At the rev-vdW-DF2 level, the band of the Mo-O stretch of O bonded to Mo and Si (mixed with the Si-O stretch of O bonded to Mo and Si; one mode per cell) at the reacting site before the step O-MoCl4* + SiH4 → O-MoHCl3* + SiH3Cl (earlier: MoCl5 binds at O-H and loses Cl as HCl) on (101) surface of α-cristobalite SiO2 with 4.9 Q³ silanols/nm² (1.6 nm² cell) (remark: not checked against measurements) shows an infrared intensity (per cell, field normal to the surface) of 480 km/mol.